When AuRhSe4 (P2/m) is calculated with r2SCAN meta-GGA, the mean Bader basin volume (Au) is 22.5 Å³, the mean Bader basin volume (Rh) is 15.7 Å³ and the mean Bader basin volume (Se) is 23.6 Å³.
We ran r2SCAN meta-GGA on the molybdenum arsenide MoAs₂ (C2/m, #12) and found that its mean Bader basin volume (Mo) is 14.2 Å³ and its mean Bader basin volume (As) is 18.4 Å³.
We ran r2SCAN meta-GGA on the yttrium nickel germanide Y₂NiGe (P2₁/m, #11) and found that its mean Bader basin volume (Y) is 16.8 Å³, its mean Bader basin volume (Ni) is 24.0 Å³ and its mean Bader basin volume (Ge) is 29.3 Å³.
When the rubidium thallium uranium selenide RbTl₃U₂Se₆ (C2/m, #12) is calculated with r2SCAN+rVV10, the mean Bader basin volume (Rb) is 27.1 Å³, the mean Bader basin volume (Tl) is 32.9 Å³, the mean Bader basin volume (U) is 21.5 Å³ and the mean Bader basin volume (Se) is 34.6 Å³.
When Ag2ZnP2O7 (P42/mnm) is calculated with r2SCAN meta-GGA, the mean Bader basin volume (Ag) is 19.5 Å³, the mean Bader basin volume (Zn) is 10.3 Å³, the mean Bader basin volume (P) is 2.9 Å³ and the mean Bader basin volume (O) is 14.5 Å³.
We ran r2SCAN+rVV10 on the tantalum ruthenium sulfide TaRuS₄ (Amm2, #38) and found that its mean Bader basin volume (Ru) is 13.7 Å³, its mean Bader basin volume (Ta) is 11.8 Å³ and its mean Bader basin volume (S) is 21.5 Å³.
When the terbium gold antimonide Tb₃Au₃Sb₄ (I-43d, #220) is calculated with r2SCAN meta-GGA, the mean Bader basin volume (Tb) is 17.7 Å³, the mean Bader basin volume (Au) is 24.8 Å³ and the mean Bader basin volume (Sb) is 28.9 Å³.
We ran r2SCAN meta-GGA on TiCu₃Zn intermetallic (Cmcm, #63) and found that its mean Bader basin volume (Ti) is 10.1 Å³, its mean Bader basin volume (Cu) is 13.6 Å³ and its mean Bader basin volume (Zn) is 12.9 Å³.
When the lithium lead bismuth fluoride LiPbBiF₈ (I-4, #82) is calculated with r2SCAN meta-GGA, the mean Bader basin volume (Li) is 3.2 Å³, the mean Bader basin volume (Pb) is 11.9 Å³, the mean Bader basin volume (Bi) is 15.9 Å³ and the mean Bader basin volume (F) is 14.6 Å³.
We ran r2SCAN+rVV10 on C2H4F2O6Pb2S2 (C2/c) and found that its mean Bader basin volume (Pb) is 20.1 Å³, its mean Bader basin volume (H) is 6.1 Å³, its mean Bader basin volume (C) is 8.7 Å³, its mean Bader basin volume (O) is 15.7 Å³, its mean Bader basin volume (S) is 5.0 Å³ and its mean Bader basin volume (F) is 13.7 Å³.
When C10H13NO3 (P-1) is calculated with r2SCAN+rVV10, the mean Bader basin volume (C) is 9.9 Å³, the mean Bader basin volume (H) is 4.7 Å³, the mean Bader basin volume (O) is 17.8 Å³ and the mean Bader basin volume (N) is 9.3 Å³.
When Sc₃IrPd₂Al₃ intermetallic (P-62m, #189) is calculated with r2SCAN meta-GGA, the mean Bader basin volume (Sc) is 11.4 Å³, the mean Bader basin volume (Ir) is 36.4 Å³, the mean Bader basin volume (Pd) is 29.9 Å³ and the mean Bader basin volume (Al) is 9.2 Å³.
When the barium chromium oxide Ba₃CrO₅ (I4/mcm, #140) is calculated with r2SCAN+U, the mean Bader basin volume (Ba) is 23.4 Å³, the mean Bader basin volume (Cr) is 8.2 Å³ and the mean Bader basin volume (O) is 15.5 Å³.
We ran r2SCAN meta-GGA on Gd3AlC (Pm-3m) and found that its mean Bader basin volume (Gd) is 20.3 Å³, its mean Bader basin volume (Al) is 42.2 Å³ and its mean Bader basin volume (C) is 17.6 Å³.
We ran r2SCAN meta-GGA on La₂Pd₃PtIn₂ intermetallic (P3m1, #156) and found that its mean Bader basin volume (La) is 21.6 Å³, its mean Bader basin volume (Pd) is 22.0 Å³, its mean Bader basin volume (Pt) is 25.5 Å³ and its mean Bader basin volume (In) is 20.9 Å³.
When the yttrium cobalt silicide Y₃Co₂Si₇ (Cmmm, #65) is calculated with r2SCAN meta-GGA, the mean Bader basin volume (Y) is 14.3 Å³, the mean Bader basin volume (Co) is 14.9 Å³ and the mean Bader basin volume (Si) is 17.8 Å³.
When the silver nickel rhodium fluoride Ag₂NiRhF₈ (P2/m, #10) is calculated with r2SCAN+U, the mean Bader basin volume (Ag) is 17.2 Å³, the mean Bader basin volume (Ni) is 9.3 Å³, the mean Bader basin volume (Rh) is 12.1 Å³ and the mean Bader basin volume (F) is 13.8 Å³.
When the lithium neodymium germanide LiNd₄Ge₄ (Pnma, #62) is calculated with r2SCAN meta-GGA, the mean Bader basin volume (Li) is 4.1 Å³, the mean Bader basin volume (Nd) is 22.7 Å³ and the mean Bader basin volume (Ge) is 32.7 Å³.
When Tl2Sb2OF10 (P2/c) is calculated with r2SCAN meta-GGA, the mean Bader basin volume (Tl) is 29.5 Å³, the mean Bader basin volume (Sb) is 8.3 Å³, the mean Bader basin volume (O) is 15.0 Å³ and the mean Bader basin volume (F) is 15.2 Å³.
We ran r2SCAN+rVV10 on C₈H₉NO₆ (Pc, #7) and found that its mean Bader basin volume (C) is 8.3 Å³, its mean Bader basin volume (H) is 3.7 Å³, its mean Bader basin volume (O) is 16.4 Å³ and its mean Bader basin volume (N) is 12.8 Å³.
We ran r2SCAN meta-GGA on the sodium platinum germanide Na₆PtGe₂ (R-3m, #166) and found that its mean Bader basin volume (Na) is 11.6 Å³, its mean Bader basin volume (Pt) is 41.5 Å³ and its mean Bader basin volume (Ge) is 52.7 Å³.
We ran r2SCAN meta-GGA on the barium platinum silicide BaPt₅Si₃ (Cmcm, #63) and found that its mean Bader basin volume (Ba) is 24.0 Å³, its mean Bader basin volume (Pt) is 20.7 Å³ and its mean Bader basin volume (Si) is 11.0 Å³.
When C₃₆H₃₆N₂O₃Zn (C2, #5) is calculated with r2SCAN+rVV10, the mean Bader basin volume (N) is 12.8 Å³, the mean Bader basin volume (H) is 6.6 Å³, the mean Bader basin volume (Zn) is 10.3 Å³, the mean Bader basin volume (C) is 10.1 Å³ and the mean Bader basin volume (O) is 14.6 Å³.
When the scandium indium sulfide Sc₈InS₄ (I4/m, #87) is calculated with r2SCAN meta-GGA, the mean Bader basin volume (Sc) is 15.5 Å³, the mean Bader basin volume (In) is 43.7 Å³ and the mean Bader basin volume (S) is 25.2 Å³.